Calculations on Mg on Ga's site next to a vacancy of Ga in wurtzite GaN (P63mc) (net spin 2 μB at charge +2 and 1 μB at charge +1) with r²SCAN (remark: the same atoms are lower as another defect; one charge would lose its carrier to a band; this method missed its lab check) yield a (2+/+) level relative to the valence band maximum of -0.05 eV and a (2+/+) level's depth below the conduction band minimum of 2.42 eV.
Calculations on substitutional Hf in cubic diamond (C) (in its lowest form at each charge) with DD-r2SCAN yield a lowest eigenvalue of the elastic dipole tensor in charge state 0 (positive for lattice expansion) of 21.8 eV, an intermediate eigenvalue of the elastic dipole tensor in charge state 0 (positive for lattice expansion) of 58.7 eV and a highest principal component of the elastic dipole tensor, P$_{max}$ (charge state 0, positive for expansion of the host) of 58.7 eV.
With HISS, we obtain for a P vacancy near the interface of pseudomorphic In0.5Ga0.5P on GaAs(001) (0.7 Å into the In0.5Ga0.5P from interface 1, at a site bonded to 3 Ga + 1 In, Fermi level at the VBM of GaAs, against black P) (remark: one site in one model; not checked against measurements) a formation energy, charge state +3 of 2.89 eV, a formation energy, charge state +2 of 2.94 eV, a formation energy, charge state +1 of 2.70 eV and a formation energy, charge state 0 of 3.60 eV.
Calculations on adsorbed N$_2$ on Mo(110) with preadsorbed Cl at 8.9 atoms/nm² (1.12 nm² cell) with r2SCAN+rVV10//rev-vdW-DF2 (remark: the same calculation in rev-vdW-DF2 missed its lab check on clean surfaces; it binds differently on the clean surface) yield a ΔΔE_ads vs. clean surface (positive = weaker binding) of 1.67 eV.
With r²SCAN, we obtain for a Zn atom (bonded to 3 O and 1 H; to 5 O without the defect; 1.91 Å from the defect) at an O vacancy holding one H (charge +1; as H on metal; the missing O was bonded to 2 Ga and 2 Zn; nearest metals Ga at 2.2 Å, Zn at 2.4 Å, Ga at 2.4 Å, Zn at 2.6 Å and Ga at 3.5 Å) in amorphous Ga-Zn oxide (Ga:Zn = 2:1) (remark: not checked against measurements; a learned potential made the glass; without the cell's charged background, about 0.2 eV higher per unit of positive charge; with the core hole its sign may differ) a Zn 1s binding energy shift in the initial-state approximation, relative to the Zn mean in the pristine film of 0.86 eV and a Zn 1s BE shift (initial state only, same atom, defective minus pristine) of 0.66 eV.
Calculations on Al-site Os in alpha-Al$_2$O$_3$ (charge +3, spin 1, about C1 symmetry, nucleus: Os with 6 O at 1.83 to 1.96 Å, part of the defect and with the most spin) with HSE (remark: transition-metal guests' couplings missed their lab check; much of the isotropic part may be the PAW potential's error; the PAW potential made test molecules' isotropic parts too large; the orbital term is left out, and may be large; the isotropic part lacks core polarization; in a test radical the isotropic part was over 25% off the all-electron value) yield an A$_{iso}$(¹⁸⁹Os) of -329 MHz.
With rev-vdW-DF2, we obtain for Al(C2H5)2(dmap) adsorbed on Al/Cu-terminated θ-CuAl2(101) (dmap: 1-dimethylamino-2-propoxide) a shortest interfacial Al–Cu bond, adsorbate Al to surface Cu of 2.54 Å, a minimum Al-Al bond length between adsorbate and surface of 2.96 Å, a shortest interfacial O–Al bond, adsorbate O to surface Al of 1.87 Å, a shortest interfacial N–Al bond, adsorbate N to surface Al of 2.17 Å, a longest Al-C bond length in the adsorbate of 2.00 Å and a maximum C–C bond distance in the adsorbate of 1.54 Å.
Calculations on C_3≡C• dangling bond near the interface of SiO$_2$ on diamond(111) (0.9 Å into the diamond from interface 2) with HSE (remark: one site in one model) yield a net spin polarization N↑ − N↓ in charge state -1 of 0.00 μ_B, a length of the shortest bond formed by the C atom, with C, in the -1 charge state of 1.496 Å and a net atomic charge on the C atom from IAO population analysis, charge state -1 of -0.45 e.
With r2SCAN+rVV10, we obtain for reconstructed clean C54-TiSi$_2$(001) after adsorption of 0.6 S per nm² (1.57 nm² cell) (remark: a rebuilt layer, which a real surface needn't reach) a work function Φ of 4.53 eV and a ΔΦ relative to the unmodified surface of 0.03 eV.
Calculations on the aqueous conversion of [Ce(C8H4O4)(H2O)8]⁺ (tricapped trigonal prismatic, doublet, ligand bound by 1 carboxyl O) to [Ce(C8H4O4)(H2O)6]⁺ (square antiprismatic, doublet, ligand bound by 2 carboxyl O) (balanced by liquid water; ligand, in any protonation state: phthalate) with r2SCAN-D4/SMD//B3LYP-D4 with no outer waters (remark: not checked against measurements; Ce's f orbital was held fixed, which can move it by several kJ/mol) yield a standard Gibbs energy change at 25 °C of -7.4 kJ mol⁻¹.
With HSE06 on r2SCAN+rVV10 geometries, we obtain for Zn and Ge co-doped wurtzite GaN (16.7% and 16.7% of cation sites, respectively) (stress-free, one quasi-random Ga32Zn8Ge8N48 cell, lowest unconstrained path found for polarization reversal in 48 formula units) (remark: not checked against measurements) a transition-state energy for polarization switching, relative to the initial polar state of 100.7 meV per formula unit.
With r2SCAN on HSE06 geometries, we obtain for the Y–La complex (Y$_{\mathrm{Hf}}$–La$_{\mathrm{Hf}}$) in hafnon (HfSiO$_4$) (charge 0, spin 1, about C1 symmetry) (remark: the defect's images may have set the spin's place) a summed spin population Σρ(Hf) of -0.03 electrons, a summed spin population Σρ(La) of 0.02 electrons, a summed spin population Σρ(O) of 2.04 electrons, a summed spin population Σρ(Si) of -0.03 electrons and a summed spin population Σρ(Y) of 0.00 electrons.
Calculations on an In atom (bonded to 5 O at 2.08 to 2.29 Å) in amorphous 3:1:1 indium-gallium-zinc oxide (defect-free, quenched sample 6) with r2SCAN with semicore states (remark: such values missed their lab check, which had only other elements; a learned potential made the glass) yield a C_Q(¹¹⁵In) of -212 MHz.
Calculations on Sr and Ti co-doped wurtzite AlN (8.33% and 8.33% of cation sites, respectively) (stress-free, one quasi-random Al40Sr4Ti4N48 cell, uniform polarization reversal through the layered hexagonal structure) with r2SCAN+rVV10 yield a mean anion displacement relative to the cations of 1.177 Å and an average effective charge carried by an anion during switching of -3.00 e.
With r2SCAN+rVV10, we obtain for the band of the antisymmetric N-C stretch of CH3 bonded to N (mixed with the rock of CH3 bonded to N; 2 modes per cell) at the reacting site after the step Si-H* + Hf(NMe2)4 → Si-Hf(NMe2)3* + HNMe2 on 4H-SiC(0001) with one Si–H bond at every outermost Si atom (1.0 nm² cell) (remark: the product may have lower forms) an intensity-weighted mean harmonic frequency of 1158 cm^-1.
Calculations on a T-phase (P4mm) PbTiO$_3$ (001) layer between two grounded Ag (001) contacts (16 cation planes thick, ending in TiO2 below and PbO above, fcc Ag strained to fit the film, abrupt single-domain model, polarized toward the top interface) with HSE06 band edges on the r2SCAN+rVV10 line-up (remark: this method missed its lab check; the electrode is strained by up to 5.0%; sensitive to the k-mesh; a band edge is near the Fermi level in r2SCAN+rVV10, so carriers may spill into the film) yield a conduction-band offset from the electrode Fermi level (P away from the interface) of 1.57 eV, an electron injection barrier at the electrode to which the polarization points of 0.65 eV, an E$_F$ − E$_V$ at the interface that the polarisation points away from of 1.33 eV and an E$_F$ − E$_V$ at the interface that the polarisation points towards of 2.25 eV.